First-principles data

HSE06 ΔSCF on r²SCAN+rVV10 geometries gives a C atom (bonded to 3 H and B; one of 3 alike) of intact adsorbed BMe3 on bare Si(100) p(2×2) surface with tilted dimers (coverage 0.85 per nm²) (remark: not checked against measurements; at best metastable, as a reacted form is lower) a core-level C 1s binding-energy shift (relative to C bonded to 3 H and B in gaseous BMe3) of -2.32 eV. RPBE//rev-vdW-DF2 gives the surface step cyclo[CH(SiH$_2$)CHCHCHCH]* → (Cp)* + SiH$_2$* on the Ru/Si-terminated CsCl-type RuSi(110) surface (remark: not checked against measurements) an energy change of the surface reaction, each species adsorbed on its own of 0.49 eV. HSE06 on r²SCAN geometries predicts that an O atom (bonded to 1 Ga and 2 Zn; 3.12 Å from the defect) at an O vacancy (charge 0; the missing O was bonded to 1 Ga and 3 Zn; nearest metals Zn at 1.3 Å, Zn at 1.6 Å, Zn at 1.8 Å, Ga at 2.3 Å and Zn at 3.3 Å) in amorphous Ga-Zn oxide (Ga:Zn = 1:5) (remark: such values missed their lab check; a learned potential made the glass) has a NQCC C_Q for ¹⁷O of 3.83 MHz. HSE06 on r²SCAN+rVV10 geometries predicts that a slab model of the orthorhombic Pca21 Hf$_{0.5}$Zr$_{0.5}$O$_2$ (111) surface (free-standing, 4 cation layers) (polar axis c, Hf and Zr in alternate planes, with 1 × (F⁻ added on the positive face and O replaced by F on the negative face) per 45 Å² cell) (remark: this method missed its lab check; the k-mesh can miss a band edge) has an E$_{vac}$ − E$_{VBM}$(bulk) at the positive polar surface of 8.39 eV and an ionisation potential from the bulk valence band maximum at the negatively polarised face of 7.94 eV.